C at the B position neighboring Mg at the B position in h-boron nitride [P63/mmc] (at the measured lattice, charge -1, spin 1/2, about C1 symmetry, nucleus: B with 3 N at 1.43 to 1.44 Å, 2.47 Å from the atom with the most spin) was studied in PBEsol on HSE06 geometries (remark: this charge is never the stable one), where its isotropic ¹¹B hyperfine coupling constant equals 0.70 MHz, its A_dip(¹¹B) (A∥ = A_iso + 2A_dip) equals 1.10 MHz, its C_Q(¹¹B) equals 3.30 MHz and its integrated spin magnetization in the atom's Voronoi volume equals 0.020 electrons.